formula; theory; total (electronic + ionic) dielectric constant passed to AMSET; effective polar phonon energy [meV]
β-NaFeO2-type cadmium germanium nitride; phonons at Γ and the response to a field (r2SCAN+rVV10); 11.2; 70